1. orthorhombic HfNi$_5$B$_2$ (space group Immm): DFT-r2SCAN C$_{44}$ 82.1 GPa, C$_{55}$ 192 GPa, C$_{66}$ 145 GPa
2. orthorhombic K$_2$NaScO$_3$ (space group Cmme): r2SCAN shifted to the HSE06 gap static refractive index n(0) 1.67, electronic part of the relative permittivity (ε$_{el}$) 2.79, RI at 589 nm 1.70, long-wavelength birefringence 0.042, Δn(589 nm) 0.047, Abbe number 33
3. VMnCo4Ga2 (space group R-3m): DFT-r2SCAN shortest V–Co distance 2.41 Å, shortest Co–Ga distance 2.45 Å, shortest Mn–Co distance 2.50 Å
4. monoclinic Ba$_5$Ru$_2$O$_9$(O$_2$) (space group C2/c): DFT-r2SCAN calculated energy band gap 1.5 eV